NaMgSnCl6 (P-31c, trigonal) / r²SCAN+rVV10 / DOS effective mass m_d* of the conduction band 0.84 m₀ / effective density of states in the conduction band at 300 K 1.9e+19 per cm³ / energy separation to the next conduction band of the same spin 0.02 eV / exchange splitting between the conduction band minima of the two spin channels 3.53 eV / hole effective mass 16 m₀ / density-of-states mass m_d* for holes 17 m₀
La3NiFeS7 (P63, hexagonal) / r²SCAN / DOS effective mass m_d* of the conduction band 11 m₀ / effective density of states in the conduction band at 300 K 9.4e+20 per cm³ / energy separation to the next conduction band of the same spin 0.00 eV / hole effective mass 2.7 m₀ / density-of-states mass m_d* for holes 4.2 m₀ / effective density of states in the valence band at 300 K 2.2e+20 per cm³
SrTiV2O8 (P-3m1, trigonal) / r²SCAN / DOS effective mass m_d* of the conduction band 2.3 m₀ / effective density of states in the conduction band at 300 K 8.6e+19 per cm³ / energy difference between the first and second conduction bands 0.00 eV / hole effective mass 2.2 m₀ / density-of-states mass m_d* for holes 4.0 m₀ / effective density of states in the valence band at 300 K 2e+20 per cm³
In2NpBr4Cl2 (C2/m, monoclinic) / r²SCAN+rVV10 / DOS effective mass m_d* of the conduction band 8.8 m₀ / effective density of states in the conduction band at 300 K 6.5e+20 per cm³ / energy separation to the next conduction band of the same spin 0.00 eV / exchange splitting between the conduction band minima of the two spin channels 0.58 eV / hole effective mass 2.1 m₀ / density-of-states mass m_d* for holes 1.9 m₀
Mg3CdTe4 (P-4m2, tetragonal) / r²SCAN+rVV10 / DOS effective mass m_d* of the conduction band 0.19 m₀ / effective density of states in the conduction band at 300 K 2e+18 per cm³ / energy difference between the first and second conduction bands 0.53 eV / hole effective mass 0.93 m₀ / density-of-states mass m_d* for holes 2.3 m₀ / effective density of states in the valence band at 300 K 8.8e+19 per cm³
ErHP4O12 (P21/c, monoclinic) / r²SCAN / DOS effective mass m_d* of the conduction band 0.54 m₀ / effective density of states in the conduction band at 300 K 1e+19 per cm³ / energy difference between the first and second conduction bands 0.83 eV / hole effective mass 48 m₀ / density-of-states mass m_d* for holes 20 m₀ / effective density of states in the valence band at 300 K 2.3e+21 per cm³
Sr3P3N7 (P2/c, monoclinic) / r²SCAN / DOS effective mass m_d* of the conduction band 2.0 m₀ / effective density of states in the conduction band at 300 K 7e+19 per cm³ / energy difference between the first and second conduction bands 0.09 eV / hole effective mass 1.7 m₀ / density-of-states mass m_d* for holes 3.8 m₀ / effective density of states in the valence band at 300 K 1.9e+20 per cm³
Y2Ag5F12 (C2/m, monoclinic) / r²SCAN / DOS effective mass m_d* of the conduction band 17 m₀ / effective density of states in the conduction band at 300 K 1.8e+21 per cm³ / energy separation to the next conduction band of the same spin 1.27 eV / density-of-states mass m_d* for holes 14 m₀ / effective density of states in the valence band at 300 K 1.4e+21 per cm³ / separation of the two highest valence bands in the VBM spin channel 0.04 eV
FeScF6 (Fm-3m) / r²SCAN+U / DOS effective mass m_d* of the conduction band 29 m₀ / effective density of states in the conduction band at 300 K 3.9e+21 per cm³ / energy separation to the next conduction band of the same spin 0.00 eV / hole effective mass 19 m₀ / density-of-states mass m_d* for holes 28 m₀ / effective density of states in the valence band at 300 K 3.7e+21 per cm³
alluaudite-type AgNi3(HPO4)2(PO4) / r²SCAN+U / DOS effective mass m_d* of the conduction band 13 m₀ / effective density of states in the conduction band at 300 K 1.2e+21 per cm³ / energy separation to the next conduction band of the same spin 0.00 eV / exchange splitting between the conduction band minima of the two spin channels 0.35 eV / hole effective mass 13 m₀ / density-of-states mass m_d* for holes 8.2 m₀
Tl2UGeTe4 (P2/m, monoclinic) / r²SCAN+rVV10 / DOS effective mass m_d* of the conduction band 4.2 m₀ / effective density of states in the conduction band at 300 K 2.1e+20 per cm³ / energy separation to the next conduction band of the same spin 0.23 eV / hole effective mass 1.2 m₀ / density-of-states mass m_d* for holes 3.9 m₀ / effective density of states in the valence band at 300 K 1.9e+20 per cm³
CsTlRhF6 (P312) / r²SCAN / DOS effective mass m_d* of the conduction band 13 m₀ / effective density of states in the conduction band at 300 K 1.1e+21 per cm³ / energy separation to the next conduction band of the same spin 2.39 eV / hole effective mass 28 m₀ / density-of-states mass m_d* for holes 23 m₀ / effective density of states in the valence band at 300 K 2.8e+21 per cm³
Rb2NiCl6 (Fm-3m, cubic) / r²SCAN+U+rVV10 / DOS effective mass m_d* of the conduction band 1.8 m₀ / effective density of states in the conduction band at 300 K 5.8e+19 per cm³ / energy difference between the first and second conduction bands 0.63 eV / hole effective mass 2.0 m₀ / density-of-states mass m_d* for holes 7.3 m₀ / effective density of states in the valence band at 300 K 5e+20 per cm³
Li3SrP2 (C2/m, monoclinic) / r²SCAN / DOS effective mass m_d* of the conduction band 1.8 m₀ / effective density of states in the conduction band at 300 K 6.1e+19 per cm³ / energy difference between the first and second conduction bands 1.44 eV / hole effective mass 0.58 m₀ / density-of-states mass m_d* for holes 0.80 m₀ / effective density of states in the valence band at 300 K 1.8e+19 per cm³
Na2Mn(PO4)F (P21/c, monoclinic) / r²SCAN+U / DOS effective mass m_d* of the conduction band 0.50 m₀ / effective density of states in the conduction band at 300 K 9e+18 per cm³ / energy separation to the next conduction band of the same spin 0.91 eV / hole effective mass 12 m₀ / density-of-states mass m_d* for holes 10 m₀ / effective density of states in the valence band at 300 K 8.2e+20 per cm³
C5H6O7U (P21) / r²SCAN+rVV10 / DOS effective mass m_d* of the conduction band 27 m₀ / effective density of states in the conduction band at 300 K 3.6e+21 per cm³ / energy difference between the first and second conduction bands 0.00 eV / hole effective mass 15 m₀ / effective hole mass in the layer plane 12 m₀ / density-of-states mass m_d* for holes 14 m₀